Calculated properties

Calculations on the removal of one surface atom as SrF2(g) on initially bare tetragonal SrTiO3(001), TiO2-ended, after replacing 2.5 O per nm² by 2 F each (1.21 nm² cell) with HSE06//r2SCAN+rVV10 (remark: not checked against measurements; an upper bound) yield a removal energy (at the easiest site found, with any ligands taken from the surface) of 4.20 eV. Calculations on the removal of one surface atom as H2O(g) on HCl/Cu₂O(111) (9.7 molecules nm⁻² adsorbed on the clean surface) (1.24 nm² slab cell) with RPBE//r2SCAN+rVV10 (remark: not checked against measurements; a rebuilt layer, which a real surface needn't reach; an upper bound) yield a removal energy (at the easiest site found, with any ligands taken from the surface) of 0.21 eV. Calculations on the removal of one surface atom as TiF4(g) on anatase TiO₂(101) fluorinated to 5.2 terminal and 5.2 bridging F per nm², following replacement of 2.6 O per nm² with 2 F apiece (1.16 nm² slab cell) with rev-vdW-DF2//r2SCAN+rVV10 (remark: not checked against measurements; a rebuilt layer, which a real surface needn't reach; an upper bound) yield a removal energy (at the easiest site found, with any ligands taken from the surface) of 1.08 eV. Calculations on the removal of one surface atom as SiBr(g) on 4H-SiC(0001), with one H on each top Si atom, after replacing 1.0 H per nm² by Br (0.98 nm² cell) with HSE06//r2SCAN+rVV10 (remark: not checked against measurements; an upper bound; on the hexagonally stacked one of this polytype's two terraces) yield a removal energy (at the easiest site found, with any ligands taken from the surface) of 9.28 eV. Calculations on the removal of one surface atom as NbBr3(g) on Nb(110) surface carrying 9.8 adsorbed bromine atoms per nm², with no termination before adsorption (0.92 nm² slab cell) with RPBE//r2SCAN+rVV10 (remark: not checked against measurements; an upper bound) yield a removal energy (at the easiest site found, with any ligands taken from the surface) of 1.29 eV. With HSE06//r2SCAN+rVV10, we obtain for the removal of one surface atom as GeBr(g) on Br-exchanged Ge(100)-(2×1):H (one H per dimer atom) with 6.3 H per nm² converted to Br (1.28 nm² slab cell) (remark: not checked against measurements; an upper bound) a removal energy (at the easiest site found, with any ligands taken from the surface) of 4.50 eV. Calculations on the removal of one surface atom as SiCl(g) on clean (2×2) adatom-reconstructed Si(111) surface, with rest atoms, after uptake of 3.9 Cl atoms/nm² (1.53 nm² slab cell) with rev-vdW-DF2//r2SCAN+rVV10 (remark: not checked against measurements; an upper bound) yield a removal energy (at the easiest site found, with any ligands taken from the surface) of 4.36 eV. With HSE06//r2SCAN+rVV10, we obtain for the removal of one surface atom as InI3(g) on InP(110) surface carrying 12.2 adsorbed iodine atoms per nm², with no adsorbates beforehand (1.47 nm² slab cell) (remark: not checked against measurements; a lower structure may exist; a rebuilt layer, which a real surface needn't reach; an upper bound) a removal energy (at the easiest site found, with any ligands taken from the surface) of -0.15 eV. With RPBE//r2SCAN+rVV10, we obtain for the removal of one surface atom as AlBr3(g) on initially bare Al(100), after adsorbing 3.1 Br per nm² (1.27 nm² cell) (remark: not checked against measurements; a rebuilt layer, which a real surface needn't reach; an upper bound) a removal energy (at the easiest site found, with any ligands taken from the surface) of 0.73 eV. With r2SCAN+rVV10, we obtain for the removal of one surface atom as Cu(g) on Cu(111) surface carrying 18.2 adsorbed bromine atoms per nm², with no termination before adsorption (0.66 nm² slab cell) (remark: not checked against measurements; a lower structure may exist; a rebuilt layer, which a real surface needn't reach; an upper bound; r2SCAN+rVV10's magnetism here may be an artefact) a removal energy (at the easiest site found, with any ligands taken from the surface) of 3.96 eV. Calculations on the removal of one surface atom as SiCl4(g) on rearranged form of bare β-Si3N4(0001), after adsorbing 5.3 Cl per nm² (1.50 nm² cell) with rev-vdW-DF2//r2SCAN+rVV10 (remark: not checked against measurements; a rebuilt layer, which a real surface needn't reach; an upper bound) yield a removal energy (at the easiest site found, with any ligands taken from the surface) of 7.91 eV. Calculations on the removal of one surface atom as AgBr(g) on initially bare Ag(111), after adsorbing 1.2 Br per nm² (0.86 nm² cell) with r2SCAN+rVV10 (remark: not checked against measurements; an upper bound) yield a removal energy (at the easiest site found, with any ligands taken from the surface) of 3.96 eV. Calculations on the removal of one surface atom as GaF3(g) on GaN(101̄0) with 6.1 × 10¹⁴ NH₂ cm⁻² replaced by F, starting from one NH₂ per top Ga and one H per top N (0.99 nm² slab cell) with HSE06//r2SCAN+rVV10 (remark: not checked against measurements; an upper bound) yield a removal energy (at the easiest site found, with any ligands taken from the surface) of 6.50 eV. Calculations on the removal of one surface atom as AuO(g) on initially bare Au(111), after adsorbing 6.9 O per nm² (0.87 nm² cell) with rev-vdW-DF2//r2SCAN+rVV10 (remark: not checked against measurements; a rebuilt layer, which a real surface needn't reach; an upper bound) yield a removal energy (at the easiest site found, with any ligands taken from the surface) of 4.27 eV. With rev-vdW-DF2//r2SCAN+rVV10, we obtain for the removal of one surface atom as CCl2(g) on diamond(100)-(2×1), with one H on each dimer atom, after replacing 4.0 H per nm² by Cl (1.01 nm² slab cell) (remark: not checked against measurements; an upper bound) a removal energy (at the easiest site found, with any ligands taken from the surface) of 9.31 eV. Calculations on the removal of one surface atom as Rh(g) on Rh(100) surface carrying 7.0 adsorbed iodine atoms per nm², with no termination before adsorption (1.15 nm² slab cell) with RPBE//r2SCAN+rVV10 (remark: not checked against measurements; an upper bound; r2SCAN+rVV10's magnetism here may be an artefact) yield a removal energy (at the easiest site found, with any ligands taken from the surface) of 4.97 eV. With RPBE//r2SCAN+rVV10, we obtain for the removal of one surface atom as InCl3(g) on In₀.₅Ga₀.₅As(110) surface carrying 2.7 adsorbed chlorine atoms per nm², with no adsorbates beforehand (1.46 nm² slab cell) (remark: not checked against measurements; a rebuilt layer, which a real surface needn't reach; an upper bound; the alloy is an ordered stand-in) a removal energy (at the easiest site found, with any ligands taken from the surface) of 1.53 eV. With r2SCAN+rVV10, we obtain for the removal of one surface atom as AlCl3(g) on NH₂/NH₃-terminated AlN(0001) (3:1, one ligand on every top Al) after HCl adsorption at 6.0 nm⁻² (1.00 nm² slab cell) (remark: not checked against measurements; an upper bound; the polar slab has an unscreened field) a removal energy (at the easiest site found, with any ligands taken from the surface) of 7.12 eV. With RPBE//r2SCAN+rVV10, we obtain for the removal of one surface atom as Mo(g) on initially bare Mo(211), after adsorbing 4.1 S per nm² (0.97 nm² cell) (remark: not checked against measurements; an upper bound; r2SCAN+rVV10's magnetism here may be an artefact) a removal energy (at the easiest site found, with any ligands taken from the surface) of 6.23 eV. Calculations on the removal of one surface atom as AlF3(g) on rearranged form of fluorinated α-Al2O3(1-102), with terminal F and bridging F, after replacing 0.8 O per nm² by 2 F each (1.22 nm² slab cell) with rev-vdW-DF2//r2SCAN+rVV10 (remark: not checked against measurements; a rebuilt layer, which a real surface needn't reach; an upper bound) yield a removal energy (at the easiest site found, with any ligands taken from the surface) of 2.82 eV. Calculations on the removal of one surface atom as ZrF4(g) on hydroxylated monoclinic ZrO2(001), with 7.5 bridging OH per nm², after adsorbing 7.5 HF per nm² (1.07 nm² cell) with RPBE//r2SCAN+rVV10 (remark: not checked against measurements; a rebuilt layer, which a real surface needn't reach; an upper bound) yield a removal energy (at the easiest site found, with any ligands taken from the surface) of 1.63 eV. With r2SCAN+rVV10, we obtain for the removal of one surface atom as ZrCl(g) on initially bare ZrN(100), after replacing 1.2 N per nm² by 3 Cl each (0.84 nm² cell) (remark: not checked against measurements; an upper bound) a removal energy (at the easiest site found, with any ligands taken from the surface) of 8.33 eV. With HSE06//r2SCAN+rVV10, we obtain for the removal of one surface atom as SiF4(g) on α-quartz SiO2(10-10) with 7.6 vicinal silanols per nm², after replacing 7.6 OH per nm² by F (1.31 nm² slab cell) (remark: not checked against measurements; an upper bound) a removal energy (at the easiest site found, with any ligands taken from the surface) of 8.61 eV. Calculations on the removal of one surface atom as RuI2(g) on Ru(0001) surface carrying 11.9 adsorbed iodine atoms per nm², with no termination before adsorption (0.76 nm² slab cell) with rev-vdW-DF2//r2SCAN+rVV10 (remark: not checked against measurements; a rebuilt layer, which a real surface needn't reach; an upper bound) yield a removal energy (at the easiest site found, with any ligands taken from the surface) of 3.08 eV. Calculations on the removal of one surface atom as SiO(g) on CoSi₂(111) with Si–Co–Si trilayer termination and 16.4 O atoms nm⁻² adsorbed on the initially clean surface (1.10 nm² slab cell) with RPBE//r2SCAN+rVV10 (remark: not checked against measurements; a rebuilt layer, which a real surface needn't reach; an upper bound; r2SCAN+rVV10's magnetism here may be an artefact; the slab may be too thin) yield a removal energy (at the easiest site found, with any ligands taken from the surface) of 3.86 eV. With RPBE//r2SCAN+rVV10, we obtain for the removal of one surface atom as InCl3(g) on originally adsorbate-free amorphous InGaZnO₄ following an uptake of 6.0 HCl per nm² (1.16 nm² slab cell) (remark: not checked against measurements; a rebuilt layer, which a real surface needn't reach; an upper bound; one patch of a glass that a learned potential made) a removal energy (at the easiest site found, with any ligands taken from the surface) of 2.26 eV. Calculations on the removal of one surface atom as GeH3(g) on Si₀.₅Ge₀.₅(100)-(2×1), each dimer atom carrying one H, after 4.9 HCl per nm² have adsorbed (1.23 nm² slab cell) with rev-vdW-DF2//r2SCAN+rVV10 (remark: not checked against measurements; a rebuilt layer, which a real surface needn't reach; an upper bound; one random arrangement of the alloy) yield a removal energy (at the easiest site found, with any ligands taken from the surface) of 2.71 eV. With r2SCAN+rVV10, we obtain for the removal of one surface atom as YBr3(g) on hydroxylated bixbyite Y2O3(111), with 3.1 bridging OH per nm², after replacing 2.1 OH per nm² by Br (1.94 nm² cell) (remark: not checked against measurements; an upper bound) a removal energy (at the easiest site found, with any ligands taken from the surface) of 12.19 eV. With r2SCAN+rVV10, we obtain for the removal of one surface atom as SnF4(g) on previously adsorbate-free (110) face of rutile-structure SnO₂ in which 2 fluorine atoms take the place of each of 7.0 oxygen atoms per nm² (1.29 nm² slab cell) (remark: not checked against measurements; a rebuilt layer, which a real surface needn't reach; an upper bound; sensitive to the slab's thickness) a removal energy (at the easiest site found, with any ligands taken from the surface) of 2.36 eV. With RPBE//r2SCAN+rVV10, we obtain for the removal of one surface atom as Ni(g) on NiAl(110) surface carrying 13.0 adsorbed nitrogen atoms per nm², with no adsorbates beforehand (0.92 nm² slab cell) (remark: not checked against measurements; a rebuilt layer, which a real surface needn't reach; an upper bound; its electronic state is in doubt; r2SCAN+rVV10's magnetism here may be an artefact) a removal energy (at the easiest site found, with any ligands taken from the surface) of 4.91 eV. Calculations on the removal of one surface atom as WBr5(g) on W(110) surface carrying 7.1 adsorbed bromine atoms per nm², with no termination before adsorption (0.85 nm² slab cell) with r2SCAN+rVV10 (remark: not checked against measurements; an upper bound) yield a removal energy (at the easiest site found, with any ligands taken from the surface) of 11.72 eV. Calculations on the removal of one surface atom as GeCl4(g) on previously adsorbate-free (110) face of rutile-structure GeO₂ in which 2 chlorine atoms take the place of each of 3.7 oxygen atoms per nm² (1.07 nm² slab cell) with r2SCAN+rVV10 (remark: not checked against measurements; an upper bound; sensitive to the slab's thickness) yield a removal energy (at the easiest site found, with any ligands taken from the surface) of 1.86 eV.